Calculated properties

Crystal, Symmetry, System, Method, Remark, Result
HfZr2C2, R-3m, -, r2SCAN-L, -, density of states within about 0.2 eV of the Fermi level 0.441 states/eV per atom
Zn₂BaSi, R3̄m, -, MACE-MPA-0 (machine-learned potential), -, volume 25 Å³ per atom
Zn₂Hg₄S₃Se₃, P3m1, "-2.25% (0001) biaxial strain, out-of-plane dimension fixed", revPBE0, -, calculated band gap 1.1 eV
CuV₂CS₂, P3m1, -, r2SCAN, -, formation energy -0.7 eV per atom
MoB₃, R3̄m, biaxially strained by +1.6% in the (0001) plane, r2SCAN, without LO-TO splitting, highest zone-center phonon 898 cm⁻¹
GaSbSeTe₂, C2/m, -, HSE06+D3(BJ), doubtful: it relaxed to a cell whose proportions differ from the given one's by over 8%, calculated band gap 0.2 eV
Mo₂ScSi₂, P4/mbm, -, PET-MAD-S 1.6 (machine-learned potential), -, formation energy -0.5 eV per atom
ordered TaTe₀.₂₅Se₁.₇₅, P3m1, -, HSE06+D3(BJ), doubtful: the cell and its end members may not have kept one structure, energy of mixing from TaSe2 and TaTe2 in the P-3m1 structure 7.748 meV/atom
PtCs₂Cl₂Br₂, Pmm2, "-3% (001) biaxial strain, out-of-plane dimension fixed", HSE06, -, calculated band gap 3.3 eV
Ti₂N₂O, I4/mmm, -, TASK, -, calculated band gap 1.3 eV
Sc₂B₂O₄SeS, Cm, -, r2SCAN, -, density 2.900 g/cm³; mean distance to the nearest neighbour 1.748 Å; lattice constant a 15.73 Å; lattice constant b 5.165 Å; lattice constant c 4.039 Å; β of the conventional cell 90.42 °
ordered Sc₀.₅Al₀.₅N, P4/nmm, -, r2SCAN, without LO-TO splitting, highest zone-center phonon 805 cm⁻¹
Ga₂Ag₂SeSTe₂, C2, biaxially strained by +0.5% in the (001) plane, HSE06, -, lowest optical phonon at the zone centre (negative if imaginary) 29.68 cm⁻¹
ordered Mg₀.₅Cd₀.₅O, C2/c, -, PBEsol+D3(BJ), -, electron effective mass 0.24 electron masses
ZnAg₂GeSe₄, I4̄, -, PBEsol, -, formation energy -0.3 eV per atom
Mo₃Ti, Fm3̄m, -, HSE06, -, lowest optical phonon at the zone centre (negative if imaginary) 200.8 cm⁻¹